According to WC, the V_Sr (q = 0) defect in strontium lead telluride (SrPb3Te4) in #65 (32-atom host supercell) has a theoretical widest DOS gap near the Fermi level EF of 1.001 eV and a theoretical E_gap (HOMO-LUMO) of 0.000 eV. According to r2SCAN, the (100) surface of rutile MgF2 in P42/mnm (13.9 Å film) has an E_vac − E_CBM of 2.47 eV. According to r2SCAN, Cu21Si2Ge in Immm has an average distance from Ge to its 12 nearest neighbors of 2.570 angstrom. According to HSE06, a neutral Cu-on-Zn antisite in NiCuZnAl in P4mm (32-atom cell, from the pure elements) (remark: doubtful: it includes the strain energy of another functional's geometry) has an energy of formation of 0.29 eV. At the r2SCAN level, the (001) intermetallic LaAuZn2 surface in #63 (d_slab = 13.5 Å) shows a density of states within about 0.2 eV of the Fermi energy of 0.663 states/eV per atom. At the PBEsol level, the Pt_Pd defect in intermetallic La2Pd2In in #127 (1 in every 12 substituted) shows a density of states within about 0.4 eV of the Fermi energy of 0.654 states/eV per atom. According to HSE06, intermetallic CaLaIr in #62 has a density of states within about 0.4 eV of the Fermi energy of 0.421 states/eV per atom. At the LDA level, the (110) ordered Ta0.5Nb0.5Mo surface in #123 (d_slab = 6.8 Å) (remark: doubtful: it includes the strain energy of another functional's geometry) shows an E_surf of 3.17 J/m^2. At the r2SCAN level, the (110) intermetallic Sc2ZrPd surface in #123 (d_slab = 9.3 Å) shows a density of states within about 0.2 eV of the Fermi energy of 0.904 states/eV per atom. At the r2SCAN level, intermetallic Pd2Au8Ag in #12 shows a cell parameter a of 14.65 angstrom, a lattice constant b of 4.094 angstrom, a cell parameter along the c axis of 6.464 angstrom, a density of 16.88 g/cm3, an average nearest-neighbor distance of 2.848 angstrom and an angle β between the conventional lattice vectors a and c of 105.7 deg. According to B3PW91, the Sc_Ga defect in beta-GaS in #194 (1 in every 16 substituted) has a theoretical widest DOS gap near the Fermi level EF of 2.592 eV and a theoretical E_gap (HOMO-LUMO) of 2.592 eV. Experiment gives undoped GaS (P63/mmc) a band gap of 2.5 eV. At the MS-B86bl level, the (100) intermetallic La2AgGa2 surface in #127 (d_slab = 7.1 Å) shows an electron work function of 2.70 eV. At the rMS-RPBEl level, In2Sb4O8BrCl in I4/mmm shows a CBM effective mass of 0.27 m₀. According to PET-OMAD-S (machine-learned potential), MgCdSSe in #123 (remark: without LO-TO splitting) has a highest-frequency Γ mode without LO–TO splitting of 232 cm^-1. At the PBEsol level, a (100) slab of tantalum tungsten boride (Ta2WB2) in #127 (d_slab = 9.1 Å) shows an electron work function of 4.32 eV. According to r2SCAN, strontium copper oxide (Sr2Cu3O5) in #65 has a ΔHf of -1.71 eV/atom. According to HISS+SOC, a (010) slab of strontium platinum indium antimonide (SrPt2InSb) in #11 (d_slab = 4.5 Å) (remark: doubtful) has an electron work function of 3.28 eV. At the r2SCAN level, a neutral In-on-P antisite (site 4 of 4) in In8P4As3Sb in P3m1 (48-atom cell, from the pure elements) (remark: doubtful) shows an energy of formation of 2.15 eV. According to HSE06, the V_Ta (q = 0) defect in zinc tantalum nitride (ZnTa2N4) in #227 (28-atom host supercell) (remark: doubtful: the moment doesn't fit the electron count, so bands are partly filled on this k-mesh) has a theoretical E_gap (HOMO-LUMO) of 0.000 eV, a total magnetic moment per cell of 2.75 Bohr magnetons and a maximum local spin moment of 0.490 Bohr magnetons. At the PBEsol level, the (010) surface of LiLa2SbO6 in P21/c (5.7 Å film) shows an E_surf of 1.16 J/m^2. According to r2SCAN, ordered BaSe1.5S0.5 in #1 has a ΔHf of -1.64 eV/atom. At the r²SCAN+SOC level, intermetallic TiTa in #65 shows a density of states within about 0.2 eV of the Fermi energy of 1.564 states/eV per atom. According to r²SCAN+SOC, Mg substituting for Al (next to 4 Sb) in GaAl2PSb2 in P3m1 (1 in 18) (remark: doubtful: it includes the strain energy of another functional's geometry) has an energy of substitution of 0.46 eV. According to PBEsol, the (001) intermetallic Eu5Pd2 surface in #15 (d_slab = 3.8 Å) (remark: doubtful) has a density of states within about 0.2 eV of the Fermi energy of 2.844 states/eV per atom.